First-principles data

We ran DFT (PBEsol) on Fe₅WSi₄ in No. 123 and found that its length of lattice vector a is 2.717 Å, its c is 14.46 Å, its density ρ is 8.952 g/cm^3, its mean nearest-neighbour distance is 2.362 Å and its smallest interatomic separation is 2.316 Å.